With r²SCAN, we obtain for NaCaIrH₆ [P4/nmm] a V/N of 10.6 Å^3/atom.